rev-vdW-DF2 predicts that the reaction CCC(CH3)CO* → CCC(CH2)CO* + H* on Ru(10-15) has a C-H distance in the transition state (breaking bond) of 1.49 Å, a magnitude of the transition state's imaginary frequency (rigid slab) of 854 cm-1, a net Bader charge on the adsorbate in the transition state of -1.38 e and a zero-point correction to the forward barrier of -0.17 eV. r2SCAN+rVV10 in VASP predicts that SiMe3F adsorbed on α-cristobalite SiO2(101) with 4.9 single silanols per nm² (molecular adsorbate, areal density 0.61 nm⁻²) (remark: this method missed its lab check) has an adsorption energy (negative if bound) of -0.59 eV. B2GP-PLYP-D3(BJ)//ωB97X-D3(BJ) gives the unimolecular decomposition of GeH3(g) to GeH2(g) and H(g) (remark: not checked against measurements) a bond dissociation energy at 0 K of 2.41 eV. r2SCAN meta-GGA predicts that a Ta atom (bonded to 5 N at 2.17 to 2.50 Å and 1 O at 2.27 Å; in the electrode's outer plane) in a stack of metal-insulator-metal stack (monoclinic HfO2(001), TaN(001) electrodes) (remark: one small model of the interface; the stack has a lower, rebuilt form) has a Bader charge of Ta (ground state) of 1.84 e.